First-principles data

## intermetallic Ca₄CuNi [Pmn2₁, No. 31]
DFT-PBEsol results
cell volume per atom: 28 Å^3/atom

## Hf₃TiN₄Se₂ [Cm, No. 8]
DFT-r2SCAN results
cell volume per atom: 15 Å^3/atom